Computed values

At the rev-vdW-DF2 level, the band of the O-H stretch of hydrogen-bonded OH bonded to Hf and Si (one mode per cell) at the reacting site before the step O-HfCl3* + H2O2 → O-HfCl2(OOH)* + HCl (earlier: HfCl4 binds at O-H and loses Cl as HCl) on α-cristobalite SiO2(101) with 4.9 single silanols per nm² (1.6 nm² cell) shows a mean internuclear distance r of the bonds taking part in the stretch of 0.990 Å.
At the PBEsol level, the band of the O-H stretch of OH bonded to Al (the lower in wavenumber of 2 such; one mode per cell) at the reacting site before the step O-H* + HfCl4 → O-HfCl3* + HCl on a-Al2O3 (7.2 OH/nm²) (1.1 nm² supercell) (remark: one small patch, and a learned potential made the glass; other bonds also changed, which the equation doesn't show) shows a mean internuclear distance r of the bonds taking part in the stretch of 0.969 Å.
At the rev-vdW-DF2 level, the band of the Ga-O stretch of OH bonded to Ga and Mo (one mode per cell) at the reacting site before the step O-MoO2Cl* + H2O → O-MoO2(OH)* + HCl (earlier: MoO2Cl2 binds at O-H and loses Cl as HCl) on a-InGaZnO4 (6.9 OH/nm²) (1.2 nm² supercell) (remark: one small patch, and a learned potential made the glass) shows a mean internuclear distance r of the bonds taking part in the stretch of 1.868 Å.
At the PBEsol level, the band of the O-H stretch of hydrogen-bonded OH bonded to two Hf (the higher in wavenumber of 2 such; one mode per cell) at the reacting site after the step O-HfCl3* + H2O → O-HfCl2(OH)* + HCl (earlier: HfCl4 binds at O-H and loses Cl as HCl) on a-HfO2 (6.7 OH/nm²) (1.2 nm² supercell) (remark: one small patch, and a learned potential made the glass; the product may have lower forms) shows a mean internuclear distance r of the bonds taking part in the stretch of 0.994 Å.